Calculated properties

Compound & Symmetry & System & Functional & Result \\
\hline
ordered Hf0.5Zr0.5NbSi & I4mm & - & PBEsol+DMFT & largest lasting moment of a d shell in the paramagnet 0.059 μB; largest instantaneous moment of a d shell 1.710 μB; mass enhancement of the quasiparticles 1.049 \\
Ti3Zn2Ga intermetallic & P-3m1 & - & PBEsol+DMFT & largest lasting moment of a d shell in the paramagnet 0.283 μB; largest instantaneous moment of a d shell 1.713 μB; mass enhancement of the quasiparticles 1.305 \\
Cu2HgTiS4 (copper mercury titanium sulfide) & I-42m & - & PBEsol+DMFT & largest lasting moment of a d shell in the paramagnet 0.046 μB; largest instantaneous moment of a d shell 1.483 μB \\
Mg2RuGa3 intermetallic & R-3m & - & PBEsol+DMFT & largest lasting moment of a d shell in the paramagnet 0.090 μB; largest instantaneous moment of a d shell 1.384 μB; mass enhancement of the quasiparticles 1.079 \\
IrCu & Pm-3m & - & PBEsol+DMFT & largest lasting moment of a d shell in the paramagnet 0.037 μB; largest instantaneous moment of a d shell 0.485 μB; mass enhancement of the quasiparticles 1.011 \\
ordered AlTa0.5Nb0.5Se4 & Immm & - & PBEsol+DMFT & largest lasting moment of a d shell in the paramagnet 0.068 μB; largest instantaneous moment of a d shell 1.678 μB; mass enhancement of the quasiparticles 1.030 \\
Hf2S2Se4Ti & P3m1 & -4.5% (0001) biaxial strain & PBEsol+DMFT & largest lasting moment of a d shell in the paramagnet 0.000 μB; largest instantaneous moment of a d shell 1.480 μB; mass enhancement of the quasiparticles 1.060 \\
YTiS (yttrium titanium sulfide) & P4/nmm & - & PBEsol+DMFT & largest lasting moment of a d shell in the paramagnet 0.563 μB; largest instantaneous moment of a d shell 1.711 μB; mass enhancement of the quasiparticles 1.637 \\
C5Mo2Si3 & R3m & +2% (0001) biaxial strain & PBEsol+DMFT & largest lasting moment of a d shell in the paramagnet 0.243 μB; largest instantaneous moment of a d shell 1.748 μB; mass enhancement of the quasiparticles 1.205 \\
NaMnCl3 (sodium manganese trichloride) & R-3 & - & PBEsol+DMFT & largest lasting moment of a d shell in the paramagnet 4.880 μB; largest instantaneous moment of a d shell 4.892 μB \\
Co2In2Ge & P-3m1 & - & PBEsol+DMFT & largest lasting moment of a d shell in the paramagnet 0.203 μB; largest instantaneous moment of a d shell 1.381 μB; mass enhancement of the quasiparticles 1.422 \\
FeC2 (iron dicarbide) & Pnnm & constrained to the FeN2 lattice & PBEsol+DMFT & largest lasting moment of a d shell in the paramagnet 0.606 μB; largest instantaneous moment of a d shell 1.735 μB; mass enhancement of the quasiparticles 2.012 \\
A15 niobium stannide & Pm-3n & - & PBEsol+DMFT & largest lasting moment of a d shell in the paramagnet 0.180 μB; largest instantaneous moment of a d shell 1.746 μB; mass enhancement of the quasiparticles 1.136 \\
NbCu2Al intermetallic & P63/mmc & - & PBEsol+DMFT & largest lasting moment of a d shell in the paramagnet 0.103 μB; largest instantaneous moment of a d shell 1.790 μB; mass enhancement of the quasiparticles 1.115 \\
ZrV2O4 (zirconium vanadium oxide) & Imma & - & PBEsol+DMFT & largest lasting moment of a d shell in the paramagnet 2.823 μB; largest instantaneous moment of a d shell 2.928 μB \\
Mn3VSe8 (manganese vanadium selenide) & P-3m1 & - & PBEsol+DMFT & largest lasting moment of a d shell in the paramagnet 3.116 μB; largest instantaneous moment of a d shell 3.360 μB \\
ordered Ta0.5Nb0.5W & Imm2 & - & PBEsol+DMFT & largest lasting moment of a d shell in the paramagnet 0.000 μB; largest instantaneous moment of a d shell 1.709 μB; mass enhancement of the quasiparticles 1.025 \\
NiIn2 intermetallic & Fm-3m & +1% (001) biaxial strain & PBEsol+DMFT & largest lasting moment of a d shell in the paramagnet 0.042 μB; largest instantaneous moment of a d shell 0.948 μB; mass enhancement of the quasiparticles 1.153 \\
Hf2TiAlC4 & Pmmm & - & PBEsol+DMFT & largest lasting moment of a d shell in the paramagnet 0.044 μB; largest instantaneous moment of a d shell 1.467 μB; mass enhancement of the quasiparticles 1.006 \\
AsCdMn2N & Cmcm & - & PBEsol+DMFT & largest lasting moment of a d shell in the paramagnet 1.899 μB; largest instantaneous moment of a d shell 2.679 μB; mass enhancement of the quasiparticles 4.106 \\
Mg2TiAl intermetallic & P4/mmm & - & PBEsol+DMFT & largest lasting moment of a d shell in the paramagnet 0.465 μB; largest instantaneous moment of a d shell 1.817 μB; mass enhancement of the quasiparticles 1.406 \\
CN3Ta2Ti2 & Pm & - & PBEsol+DMFT & largest lasting moment of a d shell in the paramagnet 0.198 μB; largest instantaneous moment of a d shell 1.455 μB; mass enhancement of the quasiparticles 1.167 \\
LaCoP (lanthanum cobalt phosphide) & I41md & constrained to the LaRhP lattice & PBEsol+DMFT & largest lasting moment of a d shell in the paramagnet 0.574 μB; largest instantaneous moment of a d shell 1.521 μB; mass enhancement of the quasiparticles 1.757 \\
CrFe4Co intermetallic & F-43m & constrained to the CrFe4Pd lattice & PBEsol+DMFT & largest lasting moment of a d shell in the paramagnet 4.002 μB; largest instantaneous moment of a d shell 4.158 μB \\